Q: What does PET-OMat-S (machine-learned potential) give for GaNiSc (space group P6₃/mmc)?
A: The mean atomic volume is 15.8 Å3/atom.

Q: What does AM05 give for TiNbTaSi₆ (space group P2)?
A: The mean atomic volume is 14.1 Å3/atom.

Task: estimate the GAM result for AlCdLiTe₃ (space group Cm).
Answer: mean atomic volume 34.2 Å3/atom

Task: estimate the HSE06 result for Ta2NbGe2 (space group P4/mbm).
Answer: mean atomic volume 16.5 Å3/atom